Calculated properties

| Crystal | Symmetry | Case | Functional | Remark | Result |
|---|---|---|---|---|---|
| MnOs3Y2 | P63/mmc | - | r2SCAN meta-GGA | - | computed band gap 0.00 eV |
| Ni2V2O7 | C2/m | - | r2SCAN+rVV10 | - | formation energy per atom -2.05 eV atom⁻¹ |
| Cd5Hg2Se6Te3Zn2 | P1 | neutral missing cadmium atom, Cd-rich | r2SCAN+rVV10 | - | formation energy 2.89 eV |
| NbSn2 | Fddd | - | r2SCAN meta-GGA | - | bulk modulus B0 104 GPa |
| AlC2LiSi | P21/c | - | derived from HSE06, and from the study of doping limits (r2SCAN, against HSE06's band edges) | - | energy span from the hole-doping limit to the electron-doping limit 0.91 eV |
| K2ZnBe2Te4 | Pnma | - | r2SCAN+rVV10 | - | ρ_calc 4.34 g/cm^3; cohesive energy of the solid 3.09 eV atom⁻¹ |
| Be8Ge8P15N | P1 | - | r2SCAN meta-GGA | - | G 73 GPa; Young's modulus E 174 GPa |
| O7Sb2Sr2(331) surface | Fd-3m | - | r2SCAN meta-GGA | - | E_surf 1.37 J/m2 |
| cubic GeO3Sr | - | - | r2SCAN+rVV10 | - | G 140 GPa; Young's modulus E 340 GPa |
| Al4Ge3O12 | P2/m | - | r2SCAN meta-GGA | - | ρ_calc 4.68 g/cm^3; energy above the convex hull of competing phases 20 meV/atom; cohesive energy of the solid 5.76 eV atom⁻¹ |
| ScMnCo | P4mm | - | r2SCAN meta-GGA | - | bulk modulus B0 89 GPa |
| Mg29In2Te32 | P-42m | (110) surface | r2SCAN+rVV10 | may be polar | E_surf 0.51 J/m2 |